Calculations on a neutral He interstitial in Sr3YIr8 (Cm) (36-atom cell) with r2SCAN yield a maximum host-atom displacement of 0.315 angstrom.
With LDA, we obtain for Si substituting for In in wurtzite InAs (P63mc) (1 in 18) (remark: doubtful: it includes the strain energy of another functional's geometry) an energy of substitution of 0.95 eV.
Calculations on sodium lithium zirconium oxide (Na2Li2ZrO4) (No. 12) with GW (G0W0@r²SCAN) yield a calculated maximum gap around the Fermi energy of 5.405 eV and a calculated highest occupied to lowest unoccupied eigenvalue gap of 5.405 eV.
With r²SCAN+SOC, we obtain for a P atom occupying a Sb lattice site (site 4 of 4) in In5GaAs2Sb4 (No. 6) (1 in 8) an electronic DOS in a window of about ±0.4 eV centered on the Fermi energy of 0.461 states/eV per atom.
Calculations on a neutral missing Ni atom (16-fold site) in intermetallic TaNi5 (No. 216) (24-atom cell) with HSE06 yield an electronic DOS in a window of about ±0.4 eV centered on the Fermi energy of 0.465 states/eV per atom.
With r²SCAN+rVV10, we obtain for TiNiP (Pnma) an electronic DOS in a window of about ±0.4 eV centered on the Fermi energy of 0.635 states/eV per atom.
With PBEsol, we obtain for a neutral missing Ba atom (next to 8 Si and 4 Zn) in barium zinc silicide (Ba2ZnSi3) (No. 69) (24-atom cell) an electronic DOS in a window of about ±0.4 eV centered on the Fermi energy of 0.351 states/eV per atom.
With PBEsol, we obtain for hafnium nickel phosphide (HfNiP) (No. 62) an electronic DOS in a window of about ±0.4 eV centered on the Fermi energy of 0.493 states/eV per atom.
Calculations on a (110) film of MgY2Au (about 8 Å thick) with HSE06 yield an E_vac − EF of 3.63 eV.
With B1WC, we obtain for sodium tantalum vanadium telluride (Na9Ta2VTe12) (No. 156) (remark: doubtful: it includes the strain energy of another functional's geometry) a mixing enthalpy with respect to I-43m Na3VTe4 and I-43m Na3TaTe4 of 0.898 meV atom⁻¹.
Calculations on a P atom occupying a Sb lattice site in BaMg2SbBi (No. 156) (1 in 9) with vdW-DF-cx yield a calculated maximum gap around the Fermi energy of 0.995 eV and a calculated highest occupied to lowest unoccupied eigenvalue gap of 0.995 eV.
With r²SCAN+rVV10, we obtain for a 2D sheet of tin sulfide (SnS) (No. 36) (2 layers) an energy of cleavage of 0.51 J m-2.
Calculations on the (0001) facet of intermetallic TiZn3 (No. 194) (8.5 Å film) with PBEsol yield an electronic DOS in a window of about ±0.2 eV centered on the Fermi energy of 0.876 states/eV per atom.
With HSE06, we obtain for S substituting for Sb (site 1 of 7) in In7GaAsSb7 (Cm) (1 in 21) a calculated highest occupied to lowest unoccupied eigenvalue gap of 0.000 eV.
Calculations on ordered CsMgZn3As1.5P1.5 (No. 5) with SevenNet-l3i5 (machine-learned potential) yield a maximum zone-centre vibrational frequency of the computational cell of 303.2 cm-1 and a mixing enthalpy with respect to Pmm2 CsMgZn3As3 and Pmm2 CsMgZn3P3 of -2.758 meV atom⁻¹.
Calculations on the (11-20) surface of Ba2MgAu6Si (R-3m) (10.1 Å film) with HISS (remark: doubtful: it includes the strain energy of another functional's geometry) yield an E_surf of 0.64 J m-2.
With PBEsol, we obtain for magnesium scandium manganese oxide (MgSc2MnO6) (No. 148) a largest on-site spin moment of 2.505 Bohr magnetons.
With PBEsol, we obtain for the (001) facet of intermetallic CoNi2Al2 (No. 139) (7.2 Å film) an E_vac − EF of 4.86 eV.
Calculations on the (100) surface of Rh2PdSi2 (P4/mbm) (13.8 Å film) with r²SCAN+D3(BJ)-ATM (remark: doubtful: it includes the strain energy of another functional's geometry) yield an E_surf of 2.42 J m-2.
With vdW-DF-cx, we obtain for a film with its surfaces parallel to the (010) planes of barium strontium iron oxide (BaSr2FeO5) (about 12 Å thick (on the ordered crystal's own axes)) a total magnetic moment per atom of 0.43 μB per atom.
Calculations on the (110) surface of RuPt5Pd4 (P4/mmm) (7.7 Å film) with HSE12s (remark: doubtful: it includes the strain energy of another functional's geometry) yield an E_surf of 1.89 J m-2.
With HSE06, we obtain for strontium tin selenide (SrSn2Se3) (No. 164) a calculated maximum gap around the Fermi energy of 0.848 eV and a calculated highest occupied to lowest unoccupied eigenvalue gap of 0.848 eV.
With PET-OMat-S (machine-learned potential), we obtain for a neutral Y vacancy (site 1 of 3) in MgY3Ag4 (P4/mmm) (32-atom cell, from the pure elements) an E_form of 1.58 eV.
With PBEsol, we obtain for a neutral C interstitial in SrScPt2In (I-4m2) (25-atom cell) an electronic DOS in a window of about ±0.4 eV centered on the Fermi energy of 0.559 states/eV per atom.
With WC, we obtain for a film with its surfaces parallel to the (101) planes of intermetallic Ag2In (about 8 Å thick ({610} on the underlying cubic axes), with Bi for the outermost In) an E_vac − EF of 4.06 eV.
With EAM (force field), we obtain for intermetallic W2PtPd3 (No. 25) a V/N of 16.1 Å³ per atom.
With r²SCAN+rVV10, we obtain for a Ta atom occupying a Pt lattice site in niobium tin platinum sulfide (NbSnPtS6) (No. 156) (1 in 4) an energy of substitution of -1.26 eV.
With PBEsol, we obtain for a S atom occupying a Te lattice site in K3TeH (No. 221) (1 in 8) an energy of substitution of 0.32 eV.
Calculations on a neutral missing In atom in Heusler CeCu2In (32-atom cell, from the pure elements) with SevenNet-0 (machine-learned potential) yield an E_form of 2.15 eV.
Calculations on a neutral missing W atom (site 1 of 2) in ordered W0.75Mo0.25Si2 (No. 123) (48-atom cell, from the pure elements) with rev-vdW-DF2 (remark: doubtful: it includes the strain energy of another functional's geometry) yield an E_form of 3.27 eV.
With r²SCAN+SOC, we obtain for the (100) surface of In2AlN2As (Imm2) (5.5 Å film) an electron affinity (EA) of 4.50 eV.
With LDA, we obtain for Al substituting for Sn (site 4 of 4) in Sn4S6SeTe (P3m1) (1 in 16) an electronic DOS in a window of about ±0.4 eV centered on the Fermi energy of 0.261 states/eV per atom.